MgO (Fm-3m), N on O's site, charge 0, spin 1/2, about D3d symmetry
functional: HSE06 hybrid DFT
combined contribution of all magnesium atoms to the net spin magnetisation: 0.07 electrons
combined contribution of all nitrogen atoms to the net spin magnetisation: 0.79 electrons
combined contribution of all oxygen atoms to the net spin magnetisation: 0.14 electrons

alpha-quartz SiO2 (P3221), Mg on Si's site next to N on O's site, charge 0, spin 1/2, about C1 symmetry
functional: DD-PBE0 on HSE06 geometries
combined contribution of all magnesium atoms to the net spin magnetisation: 0.00 electrons
combined contribution of all nitrogen atoms to the net spin magnetisation: 0.75 electrons
combined contribution of all oxygen atoms to the net spin magnetisation: 0.23 electrons
combined contribution of all silicon atoms to the net spin magnetisation: 0.02 electrons